Computed values

| compound | symmetry | case | theory | remark | ¹⁹⁷Au isotropic hyperfine coupling constant [MHz] | dipolar part T of the ¹⁹⁷Au hyperfine coupling (A∥ = a_iso + 2T) [MHz] |
|---|---|---|---|---|---|---|
| rutile SnO2 | P42/mnm | Au on Sn's site, charge 0, spin 1/2, about C2h symmetry, nucleus: Au with 6 O at 2.01 to 2.20 Å, part of the defect and with the most spin | DD-PBE0 on HSE06 geometries | transition-metal guests' couplings missed their lab check; the orbital term is left out, and may be large | -89.7 | 19.2 |